According to r2SCAN, La3ZnGa3 intermetallic [C2/m, no. 12] has a field gradient Vzz (Zn) of 3.91 ×10²¹ V/m², a field gradient's asymmetry (Zn) of 0.36, a quadrupole coupling size (Zn) of 11.5 MHz and a highest NQR line (Zn) of 3.37 MHz.

At the r2SCAN level, the radium yttrium bismuth oxide Ra2YBiO6 [Fm-3m, no. 225] shows a field gradient Vzz (Ra) of 0.00 ×10²¹ V/m², a field gradient Vzz (Y) of 0.00 ×10²¹ V/m², a field gradient Vzz (Bi) of 0.00 ×10²¹ V/m², a field gradient Vzz (O) of 8.31 ×10²¹ V/m², a field gradient's asymmetry (O) of 0.00 and a quadrupole coupling size (O) of 5.14 MHz.

According to r2SCAN, Pd2PtZn5 intermetallic [I4/mmm, no. 139] has a field gradient Vzz (Pd) of 7.66 ×10²¹ V/m², a field gradient's asymmetry (Pd) of 0.00, a quadrupole coupling size (Pd) of 122 MHz and a highest NQR line (Pd) of 36.7 MHz.

According to r2SCAN, the lithium terbium sulfide LiTbS2 [R-3m, no. 166] has a field gradient Vzz (Li) of 0.022 ×10²¹ V/m², a field gradient's asymmetry (Li) of 0.00, a quadrupole coupling size (Li) of 0.021 MHz, a highest NQR line (Li) of 0.011 MHz, a field gradient Vzz (S) of -0.29 ×10²¹ V/m² and a field gradient's asymmetry (S) of 0.00.

According to r2SCAN, Sc4MgAl3 intermetallic [P4/mmm, no. 123] has a field gradient Vzz (Sc) of -0.22 ×10²¹ V/m², a field gradient's asymmetry (Sc) of 0.44, a quadrupole coupling size (Sc) of 1.17 MHz, a highest NQR line (Sc) of 0.245 MHz, a field gradient Vzz (Mg) of 0.24 ×10²¹ V/m² and a field gradient's asymmetry (Mg) of 0.00.

According to r2SCAN, Pd4La2GeP3 [P4mm, no. 99] has a field gradient Vzz (Ge) of 7.05 ×10²¹ V/m², a field gradient's asymmetry (Ge) of 0.00, a quadrupole coupling size (Ge) of 33.4 MHz and a highest NQR line (Ge) of 5.57 MHz.

According to r2SCAN, Sc4Ru2RhGa intermetallic [R-3m, no. 166] has a field gradient Vzz (Ru) of -2.95 ×10²¹ V/m², a field gradient's asymmetry (Ru) of 0.00, a quadrupole coupling size (Ru) of 32.8 MHz, a highest NQR line (Ru) of 9.85 MHz, a field gradient Vzz (Rh) of 0.46 ×10²¹ V/m² and a field gradient's asymmetry (Rh) of 0.00.

At the r2SCAN level, BaSrGe3 [Cmcm] shows a field gradient Vzz (Ba) of 2.52 ×10²¹ V/m², a field gradient's asymmetry (Ba) of 0.91, a quadrupole coupling size (Ba) of 14.4 MHz, a highest NQR line (Ba) of 8.11 MHz, a field gradient Vzz (Sr) of 1.66 ×10²¹ V/m² and a field gradient's asymmetry (Sr) of 0.07.

At the r2SCAN+rVV10 level, the cesium thallium vanadium sulfide CsTlVS3 [P-1, no. 2] shows a field gradient Vzz (Cs) of 3.21 ×10²¹ V/m², a field gradient's asymmetry (Cs) of 0.72, a quadrupole coupling size (Cs) of 0.266 MHz, a highest NQR line (Cs) of 0.054 MHz, a field gradient Vzz (Tl) of 10.1 ×10²¹ V/m² and a field gradient's asymmetry (Tl) of 0.90.

According to r2SCAN, SrLi2SiS4 [I-42m, no. 121] has a field gradient Vzz (Li) of 0.188 ×10²¹ V/m², a field gradient's asymmetry (Li) of 0.00, a quadrupole coupling size (Li) of 0.181 MHz, a highest NQR line (Li) of 0.091 MHz, a field gradient Vzz (Sr) of -1.06 ×10²¹ V/m² and a field gradient's asymmetry (Sr) of 0.00.

At the r2SCAN level, Ta3WMn2 intermetallic [P4/mmm, no. 123] shows a field gradient Vzz (W) of 11.4 ×10²¹ V/m², a field gradient's asymmetry (W) of 0.00, a field gradient Vzz (Mn) of -1.58 ×10²¹ V/m², a field gradient's asymmetry (Mn) of 0.00, a quadrupole coupling size (Mn) of 12.6 MHz and a highest NQR line (Mn) of 3.78 MHz.

At the r2SCAN level, SrPdCd2 intermetallic [Cmcm, no. 63] shows a field gradient Vzz (Sr) of 4.53 ×10²¹ V/m², a field gradient's asymmetry (Sr) of 0.63, a quadrupole coupling size (Sr) of 33.4 MHz, a highest NQR line (Sr) of 5.39 MHz, a field gradient Vzz (Pd) of 7.35 ×10²¹ V/m² and a field gradient's asymmetry (Pd) of 0.37.